First-principles data

Q: What does DD-RSH-CAM give for Y replacing Si (Y_Si) in beta-Si₃N₄ [P6₃/m] (remark: this charge state isn't settled)?
A: The nearest-neighbour Y–N distance, charge state -3 is 2.11 Å and the Δr(Y) from the lattice site, q = -3 is 0.26 Å.

Q: What does r2SCAN+rVV10 give for Y/Ta co-substituted Pca2₁ Hf₀.₅Zr₀.₅O₂ (Y on 6.25% of cation sites, Ta on 6.25% of cation sites) (in-plane lattice fixed to the polar phase's (001) plane at -2% biaxial strain, most stable orientation of this phase, one Hf₁₄Zr₁₄Y₂Ta₂O₆₄ special quasirandom structure)?
A: The effective coordination number around Ta is 6.6, the mean bond length of tantalum atoms is 2.044 Å, the effective coordination number around O is 3.4 and the mean bond length of oxygen atoms is 2.133 Å.

Q: What does DD-r2SCAN give for Na on Mg's site next to Na on Mg's site in MgO [Fm-3m] (in its lowest form at each charge) (remark: not checked against measurements)?
A: The defect relaxation volume for q = 0 is 11.5 Å^3.

Task: estimate the rev-vdW-DF2 result for the band of the wag of BH2 bonded to two Ge (one mode per cell) at the reacting site after the step B2H6(g) → BH3* + BH3(g) (at the two atoms of one dimer (bare Ge and bare Ge)) on Si(001)-(2×1) with its outermost layer of Ge, otherwise H-terminated (supercell cross-section 2.4 nm²) (remark: not checked against measurements; the product may have lower forms).
Answer: IR intensity per cell from the dynamic dipole normal to the surface 1.0 km/mol

Q: What does rev-vdW-DF2 with spin-orbit coupling give for an AbA/BcB/CaC/AbA/CaC/BcB-stacked 6-layer WS₂ (stacking listed bottom to top, anions in uppercase) (remark: not checked against measurements)?
A: The proportion of the valence-band-edge state localised in layer 6 from the bottom is 3 %, the conduction band minimum at 0.53 of the way along Γ–K relative to the top vacuum level is -4.366 eV, the layer 1 contribution to the CBM (layers counted from the bottom) is 29 %, the layer 2 contribution to the CBM (layers counted from the bottom) is 35 %, the layer 3 contribution to the CBM (layers counted from the bottom) is 20 % and the layer 4 contribution to the CBM (layers counted from the bottom) is 8 %.

Q: What does B3LYP-D4/C-PCM with no outer waters give for [Ge(C₆H₄O₂)₂(OH)₂]²⁻ in aqueous solution (octahedral, singlet, ligand bound by 4 phenolic O; ligand, in any protonation state: catecholate)?
A: The harmonic frequency of the highest-energy normal mode is 3817 cm⁻¹.

Q: What does ωB97M-V/SMD//B3LYP-D4 give for the aqueous cleavage of the Si-Si bond of SiF3-SiH2PH2 (a cluster model of phosphorus-doped silicon) by F⁻ (3 further explicit waters, etchant at 1 mol/L, associative path) (remark: this method missed its lab check)?
A: The ΔG‡ at 25 °C (maximum rise in G from the reactants or any prior minimum) is 67.5 kJ mol⁻¹, the log10 of the Eyring rate constant per bond (s⁻¹) at 25 °C and 1 M etchant is 1.0 and the log_10 of the second-order transition-state theory rate constant per bond in M⁻¹ s⁻¹ (25 °C, dilute limit) is 5.1.

Q: What does ωB97M-V/SMD//B3LYP-D4 give for the third transition state in the aqueous oxidation of the Si-Ge bond of Si(OH)3-Ge(GeH3)3 (a cluster model of SiGe) by peracetic acid (3 further explicit waters, etchant at 1 mol/L, multistep oxidation; at this point: Ge-O forms, Si-Ge breaks, O-O breaks and H transfer)?
A: The Wiberg bond index of the Si–Ge bond to the leaving group is 0.67, the q_IAO(central Si) is 1.63 e and the IAO charge on the leaving Ge is -0.18 e.

Task: estimate the RPBE//rev-vdW-DF2 result for the reaction HCOOH* → HCO* + OH* on Ru(0001) precovered with 0.6 cymene per nm² (1.59 nm² cell, cymene: p-cymene) (remark: an adsorbed state may be short-lived).
Answer: reverse reaction barrier with respect to separately adsorbed products 0.76 eV

Q: What does binary-encounter-Bethe (BEB) theory on G0W0 levels//ωB97X-D3(BJ) give for gaseous ZrCpCl (name: chloro(cyclopentadienyl)zirconium) (remark: not checked against measurements)?
A: The Maxwell-averaged electron ionisation rate coefficient ⟨σv⟩ at Te = 2 eV is 1.9e-15 m³/s, the Maxwell-averaged electron ionisation rate coefficient ⟨σv⟩ at Te = 3 eV is 9.4e-15 m³/s, the Maxwell-averaged electron ionisation rate coefficient ⟨σv⟩ at Te = 5 eV is 4.4e-14 m³/s and the Maxwell-averaged electron ionisation rate coefficient ⟨σv⟩ at Te = 10 eV is 1.8e-13 m³/s.

Task: estimate the LC-ωPBE-D3(BJ)/SMD//B3LYP-D4 result for the oxidation of the Ge–Se bond in the GeSe cluster model GeH₂(OH)-SeGeH₃ by H₂O₂ in aqueous solution (3 additional explicit water molecules, 1 M etchant, stepwise oxidation) (remark: this method missed its lab check; B3LYP-D4 and ωB97M-V disagree, so the saddle may be misplaced).
Answer: ΔG‡ at 25 °C (maximum rise in G from the reactants or any prior minimum) 168.0 kJ mol⁻¹ and log10 of the Eyring rate constant per bond (s⁻¹) at 25 °C and 1 M etchant -16.6

Task: estimate the DFT (PBEsol) result for a MgO/CaO superlattice (rock salt, (111) orientation) (alternating 3 and 1 cation layers, zero stress, space group R3̄m, pseudocubic axes with a ≤ b ≤ c) (remark: not checked against measurements).
Answer: length of lattice vector a 4.357 Å, unit-cell edge length b 4.357 Å, c-axis lattice constant 4.357 Å, unit-cell volume per formula unit (V/Z) 20.68 Å^3 and maximum deviation of the cell angles from 90° 0.1 °

Task: estimate the G0W0@ωB97X-D3(BJ)//ωB97X-D3(BJ) result for gaseous GaMe2(iPr) (name: isopropyldimethylgallium).
Answer: binding energy of occupied level 1, counted from the highest, with levels of like energy grouped 9.0 eV

Task: estimate the PBEsol on HSE06 geometries result for B replacing Si complexed with Zr replacing Si (B_Si–Zr_Si) in low quartz (SiO₂) (charge 0, spin 1/2, about C1 symmetry, nucleus: Si with 4 O at 1.60 to 1.61 Å, 4.3 Å from the atom with the most spin).
Answer: Voronoi atomic spin population ρ 0.001 electrons

Task: estimate the PBE0-D3(BJ)/SMD//B3LYP-D4 result for the aqueous cleavage of the Si-Si bond of SiH(NH2)2-SiH3 (a cluster model of silicon-rich nitride) by F⁻ (3 added explicit waters, c(etchant) = 1 mol/L, along the associative path) (remark: this method missed its lab check).
Answer: Gibbs free energy of the product complex relative to the separated reactants at 25 °C -58.7 kJ mol⁻¹

Q: What does PBEsol on rescaled r2SCAN geometries give for a freestanding 0.69-nm-thick (100)-oriented thin film of Al₂Sc intermetallic [Fd3̄m] (7 atomic layers, Al-terminated on both faces, 300 K, current along the less conductive in-plane <110> axis) (remark: not checked against measurements; the relaxation wasn't fully converged; functionals differ widely on its moments)?
A: The ballistic conductance per unit width is 4.04 G₀/nm, the specific ballistic conductance Gb/A is 0.454 ×10¹⁵ S/m², the ratio of ballistic conductance per cross-sectional area to that of the bulk is 0.833 and the conductivity relative to bulk at the same constant relaxation time is 0.580.